Calculated properties

| Compound | System | Functional | Remark | Result |
|---|---|---|---|---|
| the gas-phase dissociative electron attachment e⁻ + MoCpCl → MoCl + Cp⁻ | - | PBE0-D3(BJ)//ωB97X-D3(BJ) | not checked against measurements | thermochemical threshold energy at 0 K 2.00 eV |
| transition state for the gas-phase abstraction reaction AlH(CH3)2 + OH → Al(CH3)2 + H2O | doublet path | ωB97X-D3(BJ) | - | magnitude of the imaginary frequency 1134 cm-1; Al-O distance (additional bond between the two reactants) 1.90 Å; Al-O Mayer bond order (additional bond between the two reactants) 0.56; total Hirshfeld charge on the first reactant's atoms 0.07 e; net spin population on the first reactant's atoms 0.73 |